crystal  space group  theory  result
RuSnLiO₄  No. 74  DFT (r2SCAN)  Sn 5s partial density of states at the Fermi level per eV per Sn atom 0.008; Sn 5p partial density of states at the Fermi level per eV per Sn atom 0.013; Ru 4d partial density of states at the Fermi level per eV per Ru atom 1.49; O 2p partial density of states at the Fermi level per eV per O atom 0.090
Bi₃Pt₃Sr  No. 176  r2SCAN+rVV10  Sr 4d partial density of states at the Fermi level per eV per Sr atom 0.42; Pt 5d partial density of states at the Fermi level per eV per Pt atom 0.43; Bi 6s partial density of states at the Fermi level per eV per Bi atom 0.054; Bi 6p partial density of states at the Fermi level per eV per Bi atom 0.86
Rh₄MgCa₂Sb₃  No. 115  DFT (r2SCAN)  Ca 3d partial density of states at the Fermi level per eV per Ca atom 0.39; Rh 4d partial density of states at the Fermi level per eV per Rh atom 0.60; Sb 5s partial density of states at the Fermi level per eV per Sb atom 0.029; Sb 5p partial density of states at the Fermi level per eV per Sb atom 0.57
PdBa₃As₄  No. 71  r2SCAN+rVV10  Ba 5d partial density of states at the Fermi level per eV per Ba atom 0.12; Pd 4d partial density of states at the Fermi level per eV per Pd atom 0.26; As 4s partial density of states at the Fermi level per eV per As atom 0.018; As 4p partial density of states at the Fermi level per eV per As atom 0.25
Sr2NiCu3Si2  P3m1  DFT (r2SCAN)  Sr 4d partial density of states at the Fermi level per eV per Sr atom 0.40; Ni 3d partial density of states at the Fermi level per eV per Ni atom 0.64; Cu 3d partial density of states at the Fermi level per eV per Cu atom 0.086; Si 3p partial density of states at the Fermi level per eV per Si atom 0.39
Ga₂Rh₄FeMg  No. 123  DFT (r2SCAN)  Fe 3d partial density of states at the Fermi level per eV per Fe atom 0.21; Rh 4d partial density of states at the Fermi level per eV per Rh atom 0.16; Ga 4s partial density of states at the Fermi level per eV per Ga atom 0.025; Ga 4p partial density of states at the Fermi level per eV per Ga atom 0.10
GaRh₂La₂  No. 64  DFT (r2SCAN)  La 5d partial density of states at the Fermi level per eV per La atom 0.95; La 4f partial density of states at the Fermi level per eV per La atom 0.11; Rh 4d partial density of states at the Fermi level per eV per Rh atom 0.41; Ga 4s partial density of states at the Fermi level per eV per Ga atom 0.051; Ga 4p partial density of states at the Fermi level per eV per Ga atom 0.76
Zn₈Pt₃  No. 12  DFT (r2SCAN)  Pt 5d partial density of states at the Fermi level per eV per Pt atom 0.14; Zn 3d partial density of states at the Fermi level per eV per Zn atom 0.006
SnMn₄S₈  No. 166  DFT (r2SCAN)  Mn 3d partial density of states at the Fermi level per eV per Mn atom 0.48; Sn 5s partial density of states at the Fermi level per eV per Sn atom 0.14; Sn 5p partial density of states at the Fermi level per eV per Sn atom 0.10; S 3p partial density of states at the Fermi level per eV per S atom 0.42
Ti5TaNb6  Cmmm  DFT (r2SCAN)  Ti 3d partial density of states at the Fermi level per eV per Ti atom 1.10; Ta 5d partial density of states at the Fermi level per eV per Ta atom 0.96; Nb 4d partial density of states at the Fermi level per eV per Nb atom 1.14
LaGe  No. 63  DFT (r2SCAN)  La 5d partial density of states at the Fermi level per eV per La atom 0.70; La 4f partial density of states at the Fermi level per eV per La atom 0.085; Ge 4s partial density of states at the Fermi level per eV per Ge atom 0.029; Ge 4p partial density of states at the Fermi level per eV per Ge atom 0.22
La2Mg3Ag9  C222  DFT (r2SCAN)  La 5d partial density of states at the Fermi level per eV per La atom 1.21; La 4f partial density of states at the Fermi level per eV per La atom 0.14; Ag 4d partial density of states at the Fermi level per eV per Ag atom 0.032
Zn₅RhNi₂Mg₂  No. 127  DFT (r2SCAN)  Ni 3d partial density of states at the Fermi level per eV per Ni atom 0.46; Rh 4d partial density of states at the Fermi level per eV per Rh atom 0.52; Zn 3d partial density of states at the Fermi level per eV per Zn atom 0.007
Ba2Pd6GaSb  R-3m  DFT (r2SCAN)  Ba 5d partial density of states at the Fermi level per eV per Ba atom 0.073; Pd 4d partial density of states at the Fermi level per eV per Pd atom 0.14; Ga 4s partial density of states at the Fermi level per eV per Ga atom 0.002; Ga 4p partial density of states at the Fermi level per eV per Ga atom 0.081; Sb 5s partial density of states at the Fermi level per eV per Sb atom 0.002; Sb 5p partial density of states at the Fermi level per eV per Sb atom 0.34
GaAuBa₂P  No. 11  r2SCAN+rVV10  Ba 5d partial density of states at the Fermi level per eV per Ba atom 0.54; Au 5d partial density of states at the Fermi level per eV per Au atom 0.062; Ga 4s partial density of states at the Fermi level per eV per Ga atom 0.051; Ga 4p partial density of states at the Fermi level per eV per Ga atom 0.36; P 3p partial density of states at the Fermi level per eV per P atom 0.13
V6Cr2Al  C2/m  DFT (r2SCAN)  V 3d partial density of states at the Fermi level per eV per V atom 0.81; Cr 3d partial density of states at the Fermi level per eV per Cr atom 0.66; Al 3p partial density of states at the Fermi level per eV per Al atom 0.37